Formula; Symmetry; System; Method; Remark; Result
orthorhombic SrMg2Au; Cmcm; -; PBEsol; -; mean atomic volume 25.4 Å3/atom
monoclinic Zr7C3N4; Cm; neutral C-site vacancy (site 2 of 3), 42-atom cell, from the pure elements; HSE06; doubtful: it includes the strain energy of another functional's geometry; formation enthalpy 1.94 eV